Crystal  Symmetry  Case  measured  Functional  Result
Na2NiMnO4  P2/c  -  -  r²SCAN+U  ΔEf -1.80 eV/atom
Sr4MnO5  C2/m  element: Mn  -  PBEsol+U+V  average Hubbard interaction ⟨U⟩ by the linear-response (LR) method 6.28 eV; average metal–ligand intersite Hubbard V from linear response 0.96 eV; d-orbital contribution to the valence band maximum from PBEsol+U+V 22 %
LaPt3B2  P6/mmm  -  -  r²SCAN  net magnetization 0.04 μ_B/atom
NdRu2B2  Fddd  -  -  PBE  ΔEf -0.50 eV/atom
MnFe2NiB2  Fmm2  -  -  r²SCAN  V/N 9.2 Å³/atom
RbNbTeO6  Imma  -  -  r²SCAN  mass per unit volume 4.89 g/cc; energy relative to competing phases -93 meV/atom; E_coh 5.00 eV/atom
TlLuHgSe3  P-1  -  -  rev-vdW-DF2  V/N 27.8 Å³/atom
manganese(III) arsenate (MnAsO4)  Cmmm  -  -  r²SCAN+U  ΔEf -1.67 eV/atom
Cd2MnOsO6  P21/m  -  -  r²SCAN  maximum altermagnetic spin splitting 0.16 eV; mean altermagnetic band splitting 0.026 eV; energy of the lowest non-altermagnetic order relative to the lowest altermagnetic order 2.1 meV per magnetic atom
BiAuS2  C2/c  -  -  r²SCAN+rVV10  mass per unit volume 7.80 g/cc; E_coh 3.36 eV/atom
Nb2S2F  C2/m  no spin  -  PBE  bulk modulus K 89 GPa
NaTiO(AsO4)  Cmme  -  -  HSE06  computed energy band gap 5.58 eV
Rb3AuSi4  Pmmn  -  -  r²SCAN+rVV10  net magnetization 0.00 μ_B/atom
Ba5O3I4  Imm2  -  -  HSE06  computed energy band gap 3.69 eV
murdochite-type PbCu6O8  -  -  density 6.1 g/cm³ (murdochite, calculated from unit cell, X-ray)  r²SCAN  mass per unit volume 6.04 g/cc; energy relative to competing phases 4 meV/atom; E_coh 4.06 eV/atom
La2Pt2Sn  P4/mbm  -  -  r²SCAN  net magnetization 0.00 μ_B/atom